First-principles data

Cu₃Mo (P4/mmm, no. 123); DFT-HSE06 (remark: doubtful: it includes the strain energy of another functional's geometry); E_f 0.19 eV/atom
MnCrV₄ (P4/mmm, no. 123); PET-OMat-S (machine-learned potential); E_f -0.16 eV/atom
Nb2CSb (R-3m); WC (remark: doubtful: it includes the strain energy of another functional's geometry); E_f -0.46 eV/atom
InRb₂SbTe₄ (P2/m, no. 10); PET-MAD-S 1.6 (machine-learned potential); E_f -0.71 eV/atom